formula & space group & functional & remark & highest Γ-point phonon frequency [1/cm] \\
\hline
B5P2As2Sb & Imm2 & PET-OMAD-S (machine-learned potential) & without LO-TO splitting & 757 \\